Simulation summary

## tetragonal WPt2Ni (I-4m2), constrained to the TaPt2Ni lattice
DFT-PBEsol results
N(E) within ~0.2 eV of EF: 0.693 states/eV per atom
average vF: 3.788 10⁵ m/s
largest local spin magnetic moment μ_spin: 0.000 Bohr magnetons
free-carrier plasma energy averaged over all directions: 4.598 eV
unscreened plasma energy in the basal plane: 5.203 eV
ħω_p,c: 3.050 eV

## rhombohedral InAl4P3Bi2 (R3m), constrained to the InAl4P3Sb2 lattice
DFT-PBEsol results
N(E) within ~0.2 eV of EF: 0.093 states/eV per atom

## L12 Pt3Al
DFT-PBEsol results
N(E) within ~0.2 eV of EF: 0.656 states/eV per atom
average vF: 3.866 10⁵ m/s

## orthorhombic LaZn3 (Pmmn)
SOGGA results
N(E) within ~0.2 eV of EF: 0.688 states/eV per atom

## tetragonal TiZrGe (I4/mmm)
DFT-HSE06 results
N(E) within ~0.2 eV of EF: 0.515 states/eV per atom

## Hf3TaO (Pm-3m), +4.5% uniaxial strain along [110], other dimensions held
DFT-PBEsol results
N(E) within ~0.2 eV of EF: 0.571 states/eV per atom
energy relative to the unstrained structure: 28.92 meV/atom
σ (uniaxial, tension positive): 11.41 GPa

## rhombohedral Ba2IrCu (R3m), (0001) plane strained biaxially by +1.5%, remaining dimensions unchanged
DFT-r2SCAN results
N(E) within ~0.2 eV of EF: 0.489 states/eV per atom
energy relative to the unstrained structure: 4.633 meV/atom
mean in-plane stress σ∥ (positive = tensile): 1.352 GPa

## rhombohedral Pt5Ag3 (R-3m), constrained to the Pt5Pd3 lattice
MS0 results
N(E) within ~0.2 eV of EF: 0.681 states/eV per atom

## rhombohedral TiTaNb2Mo4 (R-3m), constrained to the TiTaW2Mo4 lattice
DFT-r2SCAN results
N(E) within ~0.2 eV of EF: 0.872 states/eV per atom

## infinite-layer LaNiO2, (100) in-plane biaxial strain of -3%
WC results
N(E) within ~0.2 eV of EF: 0.320 states/eV per atom
average vF: 4.838 10⁵ m/s
largest local spin magnetic moment μ_spin: 0.000 Bohr magnetons
energy relative to the unstrained structure: 24.85 meV/atom
mean in-plane stress σ∥ (positive = tensile): -11.12 GPa

## trigonal CsLiCdF6 (P312)
DFT (LDA) results
N(E) within ~0.2 eV of EF: 1.099 states/eV per atom

## TiNi2Ga (P4/mmm)
DFT-PBEsol results
N(E) within ~0.2 eV of EF: 0.809 states/eV per atom
average vF: 2.652 10⁵ m/s
modulus of rigidity (Hill average): 53.59 GPa
Young's modulus (Voigt–Reuss–Hill average): 145.6 GPa
second-order elastic constant C11: 205.1 GPa
second-order elastic constant C12: 162.1 GPa